{"compound": "potassium indium sulfide KInS2", "space_group": "C2/c", "method": "r²SCAN+rVV10", "electron DOS effective mass [mₑ]": 0.31, "effective conduction band density of states (300 K) [per cm³]": 4.4e+18, "energy of the next conduction band above the lowest one [eV]": 0.55, "valence-band hole effective mass [mₑ]": 2.8, "density-of-states mass m_d* for holes [mₑ]": 6.5, "VB effective density of states at 300 K [per cm³]": 4.1e+20}
{"compound": "Co-Ir compound Co5Ir4", "space_group": "I4/mmm", "method": "r²SCAN with spin–orbit coupling", "MCA constant [MJ/m³]": -14.8, "magnetic anisotropy energy (MAE) [meV per magnetic atom]": -2.1, "magnetic polarization J (spin only) [T]": 1.23}
{"compound": "Ru-Al compound RuAl4", "space_group": "Cm", "method": "r²SCAN", "CIE 1976 lightness": 76, "colour parameter a*": 0.00, "color parameter b*": -1, "CIE 1976 a,b chroma": 1}
{"compound": "Ba-Ag-Zn-Sn compound Ba2Ag4Zn3Sn", "space_group": "P-4m2", "method": "r²SCAN", "ε_2^inter(3 eV)": 4.0, "ε_2^inter(5 eV)": 4.0}
{"compound": "CaPt2In7", "space_group": "I4/mmm", "method": "r²SCAN", "spectral width of the indefinite-permittivity range [eV]": 0.00, "⟨ε_2^inter⟩ (800–2500 nm)": 43}
{"compound": "strontium iridium gallium germanide Sr2Ir4GaGe3", "space_group": "P-4m2", "method": "r²SCAN", "volume per atom [A^3/atom]": 18.8}
{"compound": "BiCuHfS4", "space_group": "Imma", "method": "r²SCAN with spin–orbit coupling", "energy separation of the spin-split valence bands [meV]": 0.00, "k-linear spin-splitting coefficient of the valence band [eV Å]": 0.00, "spin splitting of the conduction band [meV]": 0.00, "linear spin-splitting coefficient of the conduction band [eV Å]": 0.00}
{"compound": "barium silver iridium fluoride BaAg2IrF8", "space_group": "P2/m", "method": "r²SCAN shifted to the HSE06 gap", "theoretical E_onset − E_g [eV]": 0.00, "direct optical absorption onset E_onset at 10 μm⁻¹ [eV]": 2.34, "direct-transition absorption coefficient α(589 nm) [per μm]": 2.9, "ideal solar cell efficiency η (thickness L = 0.5 μm, direct absorption) [%]": 26.8}
{"compound": "Co2TeO3", "space_group": "C2/c", "method": "r²SCAN+U", "valence-band separation E_v1 − E_v2 within the VBM spin channel [eV]": 0.00}
{"compound": "francium europium fluoride FrEuF3", "space_group": "Pm-3m", "method": "r²SCAN", "average Bader charge of Fr [e]": 0.91, "average Bader charge of Eu [e]": 1.69, "average Bader charge of F [e]": -0.86}
{"compound": "C22H16N2O12", "space_group": "P-1", "method": "r²SCAN+rVV10", "splitting of the top two valence bands [eV]": 0.07}
{"compound": "KTl2AlF6", "space_group": "Fm-3m", "method": "r²SCAN", "average Bader charge of K [e]": 0.88, "average Bader charge of Tl [e]": 0.89, "average Bader charge of Al [e]": 2.63, "average Bader charge of F [e]": -0.88}
{"compound": "strontium iridium gallium silicide Sr2Ir2GaSi", "space_group": "P4mm", "method": "r²SCAN", "ε_2^inter(0.5 eV)": 2.1, "ε_2^inter(0.75 eV)": 2.4, "ε_2^inter(1 eV)": 15, "ε_2^inter(1.25 eV)": 28, "ε_2^inter(1.5 eV)": 22, "ε_2^inter(2 eV)": 12}
{"compound": "Ba6Sb2AsSe", "space_group": "P2_1/c", "method": "r²SCAN+rVV10", "DOS at the Fermi level (SOC included) [per eV per atom]": 0.33}
{"compound": "zirconium platinum silicide ZrPtSi", "space_group": "Pnma", "method": "r²SCAN", "average Bader charge of Zr [e]": 1.63, "average Bader charge of Pt [e]": -1.50, "average Bader charge of Si [e]": -0.13}
{"compound": "Ca-Au-Ga compound Ca3Au3Ga", "space_group": "C2/m", "method": "r²SCAN", "mean Ca Bader volume [Å^3]": 14.8, "mean Au Bader volume [Å^3]": 34.5, "mean Ga Bader volume [Å^3]": 19.7}